Simulation summary

| crystal | system | theory | remark | result |
|---|---|---|---|---|
| InGaZnO4 in the amorphous phase | In atom (bonded to 5 O; 3.79 Å from the defect) at an O vacancy holding one H (charge +1; as H on metal; the missing O was bonded to 1 In, 1 Ga and 1 Zn; nearest metals In at 1.9 Å, Ga at 2.3 Å, Zn at 2.4 Å, In at 2.8 Å and In at 3.4 Å) | HSE06 on r2SCAN geometries | such values missed their lab check, which had only other elements; a learned potential made the glass | C_Q(¹¹⁵In) -157 MHz |
| amorphous InGaO_x (In/Ga = 1/5) | In atom (bonded to 6 O; 3.87 Å from the defect) at interstitial H (charge -1; as H on metal; nearest metals Ga at 1.6 Å, In at 2.5 Å, Ga at 3.0 Å, Ga at 3.2 Å and Ga at 3.5 Å) | r2SCAN | such values missed their lab check, which had only other elements; a learned potential made the glass; usually not the lowest form at this charge | C_Q(¹¹⁵In) 155 MHz; quadrupole asymmetry parameter η 0.66 |
| amorphous In2O3 | In atom (with a share of the trapped electrons; neighbours O at 2.12, 2.17, 2.20 and 2.26 Å; nearest metal In at 3.04 Å; 4.05 Å from the defect) at interstitial H (charge -1; as a hydroxyl; nearest metals In at 2.6 Å, In at 2.7 Å, In at 2.8 Å, In at 2.9 Å and In at 2.9 Å) | HSE06 on r2SCAN geometries | such values missed their lab check, which had only other elements; a learned potential made the glass; it may ionize in a larger cell; metals trap two of the electrons, and in HSE06 such forms are almost never as stable as charge +1; includes a lasting rearrangement of the glass | C_Q(¹¹⁵In) 312 MHz; quadrupole asymmetry parameter η 0.33 |
| amorphous In-Ga-Zn-O (In:Ga:Zn = 2:1:2) | In atom (bonded to 5 O; 3.43 Å from the defect) at an O vacancy holding two H (charge 0; as two H on metals; the missing O was bonded to 2 In, 1 Ga and 1 Zn; nearest metals Zn at 1.9 Å, In at 2.2 Å, Ga at 2.3 Å, In at 2.6 Å and Zn at 3.1 Å) | r2SCAN | such values missed their lab check, which had only other elements; a learned potential made the glass; includes a lasting rearrangement of the glass | C_Q(¹¹⁵In) 307 MHz; quadrupole asymmetry parameter η 0.48 |
| amorphous In-Ga-Zn-O (In:Ga:Zn = 2:2:1) | In atom (bonded to 6 O at 2.09 to 2.39 Å), undefected host, quenched structure no. 6 | r2SCAN with semicore states | such values missed their lab check, which had only other elements; a learned potential made the glass | C_Q(¹¹⁵In) 244 MHz |
| amorphous In-Ga-Zn-O (In:Ga:Zn = 5:1:3) | In atom (neighbours O at 2.04, 2.05, 2.05, 2.24 and 2.51 Å; nearest metal Ga at 3.22 Å; 2.28 Å from the defect) at an O vacancy (charge +2; the missing O was bonded to 3 In and 1 Zn; nearest metals In at 2.3 Å, In at 2.7 Å, Zn at 2.7 Å, In at 2.8 Å and In at 3.4 Å) | HSE06 on r2SCAN geometries | such values missed their lab check, which had only other elements; a learned potential made the glass; includes a lasting rearrangement of the glass | C_Q(¹¹⁵In) 380 MHz; quadrupole asymmetry parameter η 0.60 |
| amorphous In-Ga-Zn-O (In:Ga:Zn = 2:1:1) | In atom (bonded to 6 O; 2.61 Å from the defect) at interstitial H (charge -1; as a hydroxyl; nearest metals In at 2.6 Å, In at 2.6 Å, Ga at 2.6 Å, In at 3.0 Å and In at 3.1 Å) | r2SCAN | such values missed their lab check, which had only other elements; a learned potential made the glass; it may ionize in a larger cell; metals trap two of the electrons, and in HSE06 such forms are almost never as stable as charge +1; includes a lasting rearrangement of the glass | C_Q(¹¹⁵In) 195 MHz; quadrupole asymmetry parameter η 0.10 |
| amorphous In-Ga-Zn oxide (In:Ga:Zn = 10:1:1) | In atom (bonded to 6 O at 2.08 to 2.36 Å), defect-free, quenched sample 1 | LAK on r2SCAN geometries | such values missed their lab check, which had only other elements; a learned potential made the glass | C_Q(¹¹⁵In) -235 MHz |
| amorphous In-Ga-Zn-O (In:Ga:Zn = 4:1:1) | In atom (neighbours O at 2.07, 2.11, 2.13, 2.19 and 2.27 Å; nearest metal In at 3.13 Å; 3.12 Å from the defect) at interstitial H (charge +1; as a hydroxyl; nearest metals In at 2.7 Å, In at 2.8 Å, In at 2.9 Å, In at 3.0 Å and In at 3.1 Å) | LAK on r2SCAN geometries | such values missed their lab check, which had only other elements; a learned potential made the glass; includes a lasting rearrangement of the glass | C_Q(¹¹⁵In) 291 MHz; quadrupole asymmetry parameter η 0.66 |
| amorphous InGaO_x (In/Ga = 1/1) | In atom (neighbours O at 2.04, 2.07, 2.08 and 2.10 Å; nearest metal Ga at 3.14 Å; 2.22 Å from the defect) at an O vacancy (charge +2; the missing O was bonded to 2 In and 1 Ga; nearest metals In at 2.2 Å, In at 2.4 Å, Ga at 2.8 Å, Ga at 3.1 Å and Ga at 3.4 Å) | HSE06 on r2SCAN geometries | such values missed their lab check, which had only other elements; a learned potential made the glass; includes a lasting rearrangement of the glass | C_Q(¹¹⁵In) 414 MHz; quadrupole asymmetry parameter η 0.12 |
| amorphous InZnO_x (In/Zn = 1/1) | In atom (bonded to 6 O at 2.12 to 2.62 Å), undefected host, quenched structure no. 3 | LAK on r2SCAN geometries | such values missed their lab check, which had only other elements; a learned potential made the glass | C_Q(¹¹⁵In) -220 MHz |
| amorphous In-Zn oxide (In:Zn = 1:2) | In atom (bonded to 5 O at 2.05 to 2.19 Å), defect-free, quenched sample 2 | r2SCAN | such values missed their lab check, which had only other elements; a learned potential made the glass | C_Q(¹¹⁵In) -71 MHz; quadrupole asymmetry parameter η 0.08 |
| amorphous In-Ga-Zn-O (In:Ga:Zn = 3:1:1) | In atom (bonded to 6 O at 2.11 to 2.34 Å), undefected host, quenched structure no. 4 | LAK on r2SCAN geometries | such values missed their lab check, which had only other elements; a learned potential made the glass; the sign means little, as η is near 1 | C_Q(¹¹⁵In) -173 MHz |
| amorphous In-Ga-Zn-O (In:Ga:Zn = 3:1:2) | In atom (bonded to 6 O; 3.22 Å from the defect) at an O vacancy holding one H (charge -1; as H on metal; the missing O was bonded to 3 In and 1 Zn; nearest metals In at 1.7 Å, In at 2.1 Å, In at 2.5 Å, In at 2.7 Å and Zn at 3.7 Å) | LAK on r2SCAN geometries | such values missed their lab check, which had only other elements; a learned potential made the glass; it may ionize in a larger cell; metals trap two of the electrons, and in HSE06 such forms are almost never as stable as charge +1 | C_Q(¹¹⁵In) 173 MHz |
| amorphous In-Zn oxide (In:Zn = 5:1) | In atom (bonded to 6 O; 2.58 Å from the defect) at interstitial H (charge -1; as a hydroxyl; nearest metals In at 2.6 Å, In at 2.7 Å, In at 2.8 Å, In at 2.9 Å and In at 2.9 Å) | r2SCAN | such values missed their lab check, which had only other elements; a learned potential made the glass; it may ionize in a larger cell; metals trap two of the electrons, and in HSE06 such forms are almost never as stable as charge +1; includes a lasting rearrangement of the glass | C_Q(¹¹⁵In) -158 MHz; quadrupole asymmetry parameter η 0.81 |
| amorphous In-Ga-Zn oxide (In:Ga:Zn = 2:1:3) | In atom (bonded to 6 O; 2.67 Å from the defect) at interstitial H (charge +1; as a hydroxyl; nearest metals Zn at 2.5 Å, In at 2.7 Å, In at 2.7 Å, In at 2.7 Å and Zn at 2.9 Å) | r2SCAN | such values missed their lab check, which had only other elements; a learned potential made the glass; includes a lasting rearrangement of the glass | C_Q(¹¹⁵In) -378 MHz; quadrupole asymmetry parameter η 0.24 |